{"formula": "Sc5Se6 (10-1) surface", "sg": "C2/m, no. 12", "case": "outermost layer Sc5Se6, subsurface Sc5Se6", "xc": "DFT (r2SCAN)", "Δz of surface Sc (positive away from the slab center) [Å]": -0.22}
{"formula": "CaY2Te2Se2 (10-1) surface", "sg": "P2/m, no. 10", "case": "outermost layer half a plane of YSe2, subsurface Te", "xc": "r²SCAN+rVV10", "Δz of surface Se (positive away from the slab center) [Å]": -0.01, "Δz of surface Y (positive away from the slab center) [Å]": -0.12}
{"formula": "MgVN2 (110) surface", "sg": "P2/c, no. 13", "case": "outermost layer N, subsurface Mg", "xc": "DFT (r2SCAN)", "Δz of surface N (positive away from the slab center) [Å]": -0.09}
{"formula": "LiIrSn4 (101) surface", "sg": "I4/mcm, no. 140", "case": "outermost layer half a plane of Li, subsurface Sn", "xc": "DFT (r2SCAN)", "Δz of surface Li (positive away from the slab center) [Å]": 0.08}
{"formula": "zircon-type gadolinium orthovanadate (100) surface", "case": "outermost layer O, subsurface GdVO2", "xc": "DFT (r2SCAN)", "Δz of surface O (positive away from the slab center) [Å]": -0.06}
{"formula": "Ni3Se4O10Cl2 (11-1) surface", "sg": "C2/m, no. 12", "case": "outermost layer Cl, subsurface Ni", "xc": "r²SCAN+U", "Δz of surface Cl (positive away from the slab center) [Å]": -0.05}
{"formula": "Ti5CN4 (0001) surface", "sg": "R-3m, no. 166", "case": "outermost layer half a plane of Ti, subsurface N, Ti, N and Ti", "xc": "DFT (r2SCAN)", "Δz of surface Ti (positive away from the slab center) [Å]": -0.27}
{"formula": "L21 Co2TiSi (111) surface", "case": "outermost layer half a plane of Ti, subsurface Co", "xc": "DFT (r2SCAN)", "Δz of surface Ti (positive away from the slab center) [Å]": -0.11}
{"formula": "La2SbN (001) surface", "sg": "P4/nmm, no. 129", "case": "outermost layer La, subsurface Sb", "xc": "r²SCAN+rVV10", "Δz of surface La (positive away from the slab center) [Å]": -0.05}
{"formula": "Li3Ba2NbN4 (10-1) surface", "sg": "C2/c, no. 15", "case": "outermost layer Ba, subsurface N", "xc": "DFT (r2SCAN)", "Δz of surface Ba (positive away from the slab center) [Å]": -0.10}
{"formula": "yttrium monosilicide (YSi)", "sg": "P2_1/m, no. 11", "case": "(001) slab, outermost layer Y, subsurface Si", "xc": "DFT (r2SCAN)", "Δz of surface Y (positive away from the slab center) [Å]": -0.19}
{"formula": "Sr3MnN3 (0001) surface", "sg": "P6_3/m, no. 176", "case": "outermost layer Sr3MnN3, subsurface Sr3MnN3", "xc": "DFT (r2SCAN)", "Δz of surface Sr (positive away from the slab center) [Å]": -0.03, "Δz of surface Mn (positive away from the slab center) [Å]": -0.12, "Δz of surface N (positive away from the slab center) [Å]": -0.09}